{"compound": "c-BN", "system": "H_i-Mg_B associate, charge +1, spin 1/2, about Cs symmetry, nucleus: N with 3 B at 1.52 Å and 1 Mg at 1.86 Å, with the most spin", "method": "PBEsol on HSE06 geometries", "remark": "probably depends on the cell's size; the sign means little, as η is near 1", "quadrupolar coupling constant C_Q for nitrogen-14 [MHz]": -1.35}
{"compound": "wurtzite AlN", "system": "N_i-B_Al associate, charge +1, spin 1, about Cs symmetry, nucleus: N with 1 N at 1.27 Å, 1 B at 1.62 Å and 1 Al at 2.02 Å, part of the defect and with the most spin", "method": "PBEsol on HSE06 geometries", "remark": "the ground state is unsure; the sign means little, as η is near 1", "quadrupolar coupling constant C_Q for nitrogen-14 [MHz]": 0.96}